DFT results

HSE predicts that ZnPdPtZr (space group F-43m, cubic) has a density of states within about 0.2 eV of the Fermi energy of 0.468 states/eV per atom and a mean Fermi velocity ⟨v_F⟩ of 6.283 10⁵ m/s.
DFT-LDA gives AlZnMg6 (space group Pm-3, cubic) (remark: doubtful) a density of states within about 0.2 eV of the Fermi energy of 0.310 states/eV per atom.
DFT-LDA predicts that RhTi2 (space group Fd-3m, cubic) has a density of states within about 0.2 eV of the Fermi energy of 1.763 states/eV per atom.
OFR2 gives Al2AgAu2Sr (space group P-3m1, trigonal) a density of states within about 0.2 eV of the Fermi energy of 0.343 states/eV per atom.
MS-B86bl gives GaAg2SrGe (space group Imm2, orthorhombic) a density of states within about 0.2 eV of the Fermi energy of 0.374 states/eV per atom.
TM predicts that Cu3Si2 (space group R-3m, rhombohedral) (applied [0001]–[1-100] shear of +1.12%) has a density of states within about 0.2 eV of the Fermi energy of 0.267 states/eV per atom.
WC gives In2Ga3P2Bi3 (space group R3m, rhombohedral) a density of states within about 0.2 eV of the Fermi energy of 0.106 states/eV per atom.
DFT-LDA predicts that GaRhCa (space group P4/nmm, tetragonal) has a density of states within about 0.2 eV of the Fermi energy of 0.327 states/eV per atom.
SCAN+rVV10 predicts that CoRhFeSi (space group F-43m, cubic) (-1% axial strain in the [001] direction) has a density of states within about 0.2 eV of the Fermi energy of 0.653 states/eV per atom, a mean Fermi velocity ⟨v_F⟩ of 3.597 10⁵ m/s, a spin polarization near the Fermi level of -51.06 % and a largest atomic spin magnetic moment of 3.204 μ_B.
optB88-vdW predicts that GaAg2Sc (space group P4/mmm, tetragonal) (using the ScPd2Ga cell parameters) has a density of states within about 0.2 eV of the Fermi energy of 0.434 states/eV per atom and a mean Fermi velocity ⟨v_F⟩ of 5.494 10⁵ m/s.
AM05 gives ZnAgAuPt (space group P4mm, tetragonal) a density of states within about 0.2 eV of the Fermi energy of 0.265 states/eV per atom and a mean Fermi velocity ⟨v_F⟩ of 10.33 10⁵ m/s.
GGA-PBEsol predicts that ZrSi2 (space group P6/mmm) has a density of states within about 0.2 eV of the Fermi energy of 0.515 states/eV per atom, a mean Fermi velocity ⟨v_F⟩ of 7.324 10⁵ m/s, a direction-averaged Drude plasma frequency of 7.159 eV, a ħω_p,ab of 7.059 eV, a bare c-axis plasma frequency ω_p,c of 7.354 eV and a ρ × λ (directional average) of 7.921 10⁻¹⁶ Ω m².
GGA-PBEsol predicts that V2CP MAX phase has a density of states within about 0.2 eV of the Fermi energy of 0.438 states/eV per atom.
LAK predicts that C15 Cr2Nb has a density of states within about 0.2 eV of the Fermi energy of 0.917 states/eV per atom.
r2SCAN+SOC predicts that Zn5AuCu2 (space group I4/mmm) (on the lattice of Pd5AuCu2) has a density of states within about 0.2 eV of the Fermi energy of 0.240 states/eV per atom.
GGA-PBEsol gives CuPtScMg (space group F-43m, cubic) a density of states within about 0.2 eV of the Fermi energy of 0.571 states/eV per atom, a mean Fermi velocity ⟨v_F⟩ of 6.133 10⁵ m/s, a direction-averaged Drude plasma frequency of 6.078 eV and a ρ × λ (directional average) of 8.902 10⁻¹⁶ Ω m².
LDA (VWN) predicts that Pt2SSe2Te (space group P3m1, trigonal) has a density of states within about 0.2 eV of the Fermi energy of 0.205 states/eV per atom.
r2SCAN+rVV10 predicts that WC-type NbN (space group P-6m2) (at 2.5 GPa) has a density of states within about 0.2 eV of the Fermi energy of 0.091 states/eV per atom.
GGA-PBEsol gives AuRbCsF6 (space group Cm, monoclinic) ((010)-plane biaxial strain: +3%) (remark: doubtful: the average over energy may be far from the value at the Fermi level itself, and can even change the other way) a density of states within about 0.2 eV of the Fermi energy of 0.597 states/eV per atom.
TM gives Sn2TaNb5 (space group P-4m2, tetragonal) a density of states within about 0.2 eV of the Fermi energy of 1.235 states/eV per atom.
SG4 predicts that AlIn2NAs2 (space group P3m1, trigonal) has a density of states within about 0.2 eV of the Fermi energy of 0.122 states/eV per atom.
HSE gives Rh4ScMg (space group F-43m, cubic) (using the MgLaRh4 cell parameters) a density of states within about 0.2 eV of the Fermi energy of 0.648 states/eV per atom.
r2SCAN+D3(BJ) gives Ru4NbMoTi2 (space group P4/mmm, tetragonal) a density of states within about 0.2 eV of the Fermi energy of 1.067 states/eV per atom.
r2SCAN+SOC predicts that Ti2TaHfN2 (space group Pm, monoclinic) has a density of states within about 0.2 eV of the Fermi energy of 0.435 states/eV per atom.